DFT results

Q: What does r2SCAN+rVV10 give for an unsupported 5-cation-layer HfO2 (101) slab cleaved from the tetragonal P42/nmc phase (top and bottom surfaces each with 3 H2O added per 45 Å², Miller indices of the 3.6 × 3.6 × 5.2 Å cell) (remark: this method missed its lab check; the bare film is only metastable; it may have no barrier to the lower form; only metastable)?
A: The E_ads per H2O on the clean slab (negative if exothermic) is -1.419 eV.

Q: What does HSE06 on r2SCAN+rVV10 geometries give for a free-standing (011) film of 8 cation layers cut from polar orthorhombic (Pca21) Hf0.5Zr0.5O2 (polar axis c, Hf and Zr in alternate planes, with 1 × (NH2⁻ added on the positive face and H⁺ added on the negative face) per 37 Å² cell) (remark: not checked against measurements; the bare film is only metastable)?
A: The total-energy change per pair of compensating surface charges, relative to the bare film, with NH3 consumed (negative if favored) is -1.957 eV.

Task: estimate the PBEsol on r2SCAN+rVV10 geometries result for an unsupported w-ZnO(0001) film (P6_3mc, 6 cation layers) (2×2 cell, adsorbates: NH2⁻ (positive face) and H⁺ (negative face), coverage 4 per 36 Å² on each face) (remark: not checked against measurements; includes the effect of the field from its faces' net charge; the bare film is only metastable).
Answer: total-energy change per pair of compensating surface charges, relative to the bare film, with NH3 consumed (negative if favored) -0.922 eV

Q: What does r2SCAN on r2SCAN+rVV10 geometries give for a free-standing (001) film of 3 cation layers cut from polar orthorhombic (Pca21) ZrO2 (polar axis c, with 2 H2O taken up on each face and 1 × (H⁺ taken off on the positive face and H⁺ added on the negative face) per 27 Å² cell) (remark: not checked against measurements; the bare film is only metastable)?
A: The E_ads(H2O) per cell vs. the bare slab (negative = favourable) is -8.052 eV.

Task: estimate the r2SCAN+rVV10 result for a (001)-cut slab of θ-Al2O3 (C2/m) with 6 cationic layers and vacuum on both sides (planes indexed in a 11.8 × 2.9 × 5.6 Å lattice, (2×1) surface mesh, loading of 1 NH3/34 Å² on each face) (remark: not checked against measurements).
Answer: E_ads per NH3 on the clean slab (negative if exothermic) -2.055 eV

Q: What does LDA on r2SCAN+rVV10 geometries give for an unsupported w-AlN(0001) film (P6_3mc, 6 cation layers) ((2×2) surface cell, 1 N³⁻ per 33 Å² transferred from the negative to the positive polar face) (remark: not checked against measurements; unsure, as the film's gap is nearly or fully closed in r2SCAN+rVV10; the bare film is only metastable)?
A: The reaction energy per pair of charges placed on the surfaces, relative to the clean slab (negative if favourable) is -1.456 eV.